Computed values

formula  space group  system  functional  nearest H–Si separation [Å]  nearest H–Nb separation [Å]  distance from H to the nearest ideal Nb lattice site (vacant) [Å]
NbSi2  P6222  H trapped at a vacancy of Nb, H next to 2 Si and 1 Nb  r2SCAN  1.76  1.89  1.71